rev-vdW-DF2 predicts that the reaction SiHCl3* → SiHCl2* + Cl* on Si-terminated TaSi2(10-12) precovered with 3.9 N(CH3)2 per nm² (supercell area of 1.53 nm²) (remark: this method missed its lab check on clean surfaces' barriers; the barrier may be too low, as DFT didn't follow the whole path) has an ETS − EIS, with the adsorbed reactant as initial state of 1.12 eV and a saddle-point energy with respect to the gaseous reactant of 0.78 eV.
r2SCAN+rVV10 gives the band of the C-C stretch of CH bonded to two C and Ru (the higher in wavenumber of 2 such; 2 modes per cell) at the reacting site after the step RuCp2 → Ru(C5H5)* + C5H5* on Rh(111) (clean) (1.0 nm² surface cell) (remark: such values missed their lab check in r2SCAN+rVV10; the product may have lower forms) a harmonic vibrational frequency (intensity-weighted average) of 1371 cm^-1 and a harmonic wavenumber after deuteration (H → D) of 1338 cm^-1.
r2SCAN+rVV10 predicts that In_5 cluster on clean Si-Co-Si-trilayer-terminated CoSi2(111) (most stable three-dimensional or standing geometry) (remark: the heaped form may be barely stable, or a saddle) has a shortest intracluster In–In distance of 2.93 Å, a d_min(Co_surf) of 2.71 Å, a Q_Bader of the cluster of 1.38 e, a cluster-projected net spin moment, Hirshfeld scheme of 0.0 Bohr magnetons and an E_adh (vs. isolated cluster at its as-adsorbed geometry, positive if bound) of 8.98 eV.
r2SCAN+rVV10 gives the band of the Mo-O stretch of O bonded to Mo and Zr (one mode per cell) at the reacting site after the step O-H* + MoO2Cl2 → O-MoO2Cl* + HCl on hydroxyl-covered monoclinic ZrO2(001) with 7.5 bridged OH groups per nm² (1.1 nm² surface cell) (remark: the product may have lower forms) an average bond length for the stretching mode of 1.747 Å and a Cartesian spring constant between the bonded atoms along the internuclear axis of 35.4 eV/Å².
PBEsol predicts that manganese cluster (n = 2) on a monolayer WS2 support (putative global minimum, unreacted with the surface) (remark: the same calculation in r2SCAN+rVV10 missed its lab check; rests on an intact structure that is metastable against reacting with the surface; its magnetic state differs between methods) has an energy gain per atom on clustering of isolated adatoms (positive if clustering is favorable) of 0.48 eV and an E_detach (one atom to an isolated adatom) of 0.95 eV.
r2SCAN on r2SCAN+rVV10 geometries predicts that a C atom (in C2H6AlO; bonded to 3 H and C) of the adsorbed product of the step O-AlEt2* + H2O → O-AlEt(OH)* + C2H6 (earlier: AlEt3 monomer binds at O-H and loses Et as C2H6) on hydroxylated hexagonal La2O3(0001) surface at a coverage of 10.0 OH nm⁻² (at a coverage of 0.83/nm²) (remark: one of several forms of this termination; the surface is metastable, as it has a lower form; the product may have lower forms) has a ground-state Bader charge of C of 0.02 e.
rev-vdW-DF2//r2SCAN+rVV10 predicts that the reaction O-Co(iPr-amd)* + H2O + H2O → O-Co(OH)* + HiPr-amd + H2O (co-reactant's ligand exchange; following O-H* + Co(iPr-amd)2 → O-Co(iPr-amd)* + HiPr-amd; the grafted Co is bonded to one O and one OH of the surface; iPr-amd = N,N'-diisopropylacetamidinato) on α-cristobalite SiO2(101) with 4.9 single silanols per nm² (1.63 nm² cell) (remark: r2SCAN+rVV10 missed its lab check on barriers; the reference surface isn't in its lowest form; the reference surface relaxed to a lower form) has a barrier height referenced to the adsorbed state of 0.20 eV, a transition-state energy relative to the separated reactants of -0.98 eV, a reverse activation energy from the adsorbed products of 0.30 eV and a ΔE‡_overall, largest rise from any state to a subsequent one, desorption step included of 2.00 eV.
r2SCAN predicts that an O atom (bonded to 1 In, 1 Ga and 1 Zn at 1.82 to 2.09 Å) in amorphous mixed oxide of indium, gallium and zinc in the atomic proportions 1:2:1 (pristine structure from quench run 6) (remark: such values missed their lab check; a learned potential made the glass) has a C_Q (e²qQ/h) of ¹⁷O of 4.87 MHz and an asymmetry parameter η of the electric field gradient tensor of 0.44.
harmonic transition-state theory on optB88-vdW//rev-vdW-DF2 gives the reaction Hf(CH3)2Cp2* + H* → Hf(CH3)2(Cp)* + CpH* on Hf/N-terminated HfN(100) (remark: the same calculation in rev-vdW-DF2 missed its lab check on barriers; an adsorbed state has a lower form, perhaps behind a barrier; the saddle is only one stage's, and another may be higher; a lower minimum lies just before the saddle; DFT didn't follow the whole path) a common logarithm of the rate constant of the forward reaction in s⁻¹ per site, at 200 °C and unit coverages of -3.1, a common logarithm of the rate constant of the forward reaction in s⁻¹ per site, at 300 °C and unit coverages of -0.7 and a common logarithm of the rate constant of the forward reaction in s⁻¹ per site, at 400 °C and unit coverages of 1.0.
r2SCAN gives Nb diffusion along the Σ11 (113)[1-10] symmetric tilt grain boundary in fcc Ir (remark: this method missed its lab check) a segregation energy relative to the most stable site in bulk Ir (negative = favourable) of -0.09 eV.
r2SCAN gives GeTe [R3m] (polar rhombohedral structure, in compression along [2-1-10], other stresses relaxed) a transverse strain perpendicular to the loading direction and to [01-10] at 12% compressive strain of 6.6 %.
r2SCAN predicts that niobium(III) nitride (NbN) [Fm-3m] (under uniaxial tension along [211], all other stress components relaxed) (remark: this method missed its lab check; in r2SCAN the structure is unstable, or nearly so, even before it's strained; earlier instabilities weren't tested) has an ideal strength in tension (first peak of the true stress vs. strain curve) of 38.0 GPa and a ratio of theoretical strength to Young's modulus (σth/E) of 0.170.